DFT results

Compound  Space group  Case  Functional  Remark  Result
amorphous AlN  -  reaction Al-N + H2O → Al-OH + H-N of one molecule with one Al-N bond, at one 1.87 Å bond picked as typical, with the attacked Al bonded to 4 N, and the leaving N to 3 Al at angles of 110° and 114° to the bond  PBE0-D3(BJ) on r2SCAN+rVV10 geometries  a learned potential made the glass; the molecule falls apart with no barrier; the attacked bond doesn't fully break  calculated gap of the cell at Γ (in the product) 4.54 eV
Ni(PF3)4* on Si-terminated NiSi2(111)  -  -  rev-vdW-DF2  this method missed its lab check  adsorption energy (negative if bound) -0.49 eV; formation energy (against Ni(s), HF(g), PH3(g) and H2(g)) -8.00 eV
single gas-phase pair of neutral Te and Lu atoms  -  head-on impact, CM-frame energies, lowest electronic state obtained  scalar-relativistic ωB97M-V  not checked against measurements  distance of closest approach (at 1000 eV) 0.737 Å; distance of closest approach (at 3000 eV) 0.543 Å
hydroxylated monoclinic HfO2 (-111) facet with 2.3 terminal OH and 2.3 μ-OH groups per nm²  -  surface Hf atom (bonded to 6 O, and to N of the adsorbate; 1.8 Å below the adsorbate-free surface's top heavy atom) beside intact adsorbed BuNH2, surface coverage 0.76 nm⁻²  r2SCAN+rVV10  -  shortest bond length Hf-O 2.07 Å; longest bond length Hf-O 2.25 Å; bond length Hf-N (to the adsorbate) 2.36 Å
the gas-phase dissociative ionization e⁻ + CuEt → Cu⁺ + C2H5 + 2 e⁻  -  -  ωB97M-V//ωB97X-D3(BJ)  not checked against measurements  thermochemical threshold energy at 0 K 9.89 eV
β-Si3N4(0001) with 6.0 NH2 and 6.0 NH per nm²  -  band of the N-H stretch of hydrogen-bonded NH bonded to Hf and Si (one mode per cell) at the reacting site after the step N-H* + Hf(MeCp)2Me(OMe) → N-Hf(MeCp)2(OMe)* + CH4, 1.5 nm² cell  DFT-PBEsol  the product may have lower forms  mean length of the stretching bonds 1.042 Å
initially bare NiAl(110), after adsorbing 17.3 Br per nm²  -  0.92 nm² cell  RPBE//r2SCAN+rVV10  a rebuilt layer, which a real surface needn't reach; r2SCAN+rVV10 missed its lab check on level shifts  work function 5.04 eV; change in work function from the unmodified surface 0.42 eV
orthorhombic Ni2Si  Pnma  substitutional copper impurity at the nickel site (CuNi), Ni site, Wyckoff 4c, nearest neighbor Si, dNN = 2.29 Å  PBEsol + defect scattering theory  not checked against measurements  residual resistivity in the dilute limit (averaged over directions) 3.03 μΩ cm per at.%